Simulation summary

LDA predicts that tetragonal LaAlPAs (P4̄m2) has a heat of formation of -0.54 eV atom⁻¹.
WC gives M'-LuTaO4 (P2/c) (remark: doubtful: it includes the strain energy of another functional's geometry) a heat of formation of -3.28 eV atom⁻¹.
PET-OMat-S+D3(BJ) (machine-learned potential) gives monoclinic rubidium sodium zinc sulfide (RbNaZnS₂) (C2/c) a heat of formation of -1.11 eV atom⁻¹.
PBEsol predicts that orthorhombic Ni₅AgSn₂ intermetallic (Amm2) has a heat of formation of -0.11 eV atom⁻¹.
SevenNet-l3i5 (machine-learned potential) predicts that trigonal Ta₂V₃C₂N₃ (P3m1) has a heat of formation of -0.72 eV atom⁻¹.
WC predicts that monoclinic strontium ruthenium zinc oxide (Sr₂RuZnO₆) (C2/m) has a heat of formation of -2.06 eV atom⁻¹.
HSE06 gives monoclinic BaSr₃AsSbBr₂ (Pm) a heat of formation of -1.71 eV atom⁻¹.
PBEsol predicts that cubic ZrAuZn₂ intermetallic (F4̄3m) has a heat of formation of -0.37 eV atom⁻¹.
TPSS gives cubic SrMgTl₂ intermetallic (Fm3̄m) a heat of formation of -0.30 eV atom⁻¹.
AM05 gives Pb3S2Br2 (C2/m) (remark: doubtful: it includes the strain energy of another functional's geometry) a heat of formation of -0.69 eV atom⁻¹.
r²SCAN+rVV10 predicts that trigonal Pt₃Se₄Te₂ (P3̄m1) has a heat of formation of -0.41 eV atom⁻¹.
r2SCAN predicts that monoclinic ordered PbSe₀.₆Te₀.₄ (C2/m) has a heat of formation of -0.60 eV atom⁻¹.
r2SCAN gives orthorhombic nickel zinc silicide (NiZnSi) (Imma) a heat of formation of -0.15 eV atom⁻¹.
RPA@r²SCAN gives PtPdAl2 (Fm-3m) a heat of formation of -0.96 eV atom⁻¹.
PET-OMat-S (machine-learned potential) predicts that tetragonal WRhPtNi intermetallic (I4̄m2) has a heat of formation of -0.26 eV atom⁻¹.
r2SCAN predicts that orthorhombic ordered Hg₀.₂Zn₀.₈S₀.₆Te₀.₄ (Imm2) has a heat of formation of -0.64 eV atom⁻¹.
SevenNet-0 (machine-learned potential) gives ScPdNi4 (F-43m) a heat of formation of -0.42 eV atom⁻¹.
vdW-DF-cx gives tetragonal PdCuIn₂ intermetallic (P4/mmm) a heat of formation of -0.17 eV atom⁻¹.
LDA gives tetragonal ordered CdCuAs₀.₇₅P₀.₂₅ (I4mm) (remark: doubtful: it includes the strain energy of another functional's geometry) a heat of formation of 0.02 eV atom⁻¹.
PBEsol gives hexagonal Zr₃Ti₃Ge₂As (P6̄2m) a heat of formation of -0.92 eV atom⁻¹.
r2SCAN gives Zr2CrAu (Fm-3m) (remark: doubtful: a missing or small moment may come from starting with too little spin, or none) a heat of formation of -0.02 eV atom⁻¹.
MS2 predicts that GeTiO4 (Cmmm) (remark: doubtful: it includes the strain energy of another functional's geometry) has a heat of formation of -2.42 eV atom⁻¹.
HSE06 gives K2TeSOF4 (Cm) (remark: doubtful: it includes the strain energy of another functional's geometry) a heat of formation of -1.89 eV atom⁻¹.
HSE06 gives rhombohedral ordered Mg₀.₄Cd₀.₆S (R3̄m) a heat of formation of -1.02 eV atom⁻¹.